Simulation summary

LDA gives CsK2InCl6 [R3] (-2% biaxial strain in the (0001) plane) a calculated band gap of 3.6 eV.

HSE06+BSE predicts that NaZnCl$_3$ [R$\bar{3}$, rhombohedral] has a binding energy of the lowest direct exciton of 1.189 eV, an energy of the lowest bright exciton of 4.742 eV and a refractive index at 589 nm with excitons of 1.894.

PET-MAD-S 1.6 (machine-learned potential) predicts that Cu$_2$ZnSnSe$_3$Te [Cm, monoclinic] (under biaxial strain of +1.2% in the (001) plane) has a lowest optical phonon at the zone centre (negative if imaginary) of 60.00 cm⁻¹.

HSE gives BaCa$_2$Zn [P4/mmm, tetragonal] a calculated band gap of 0.0 eV.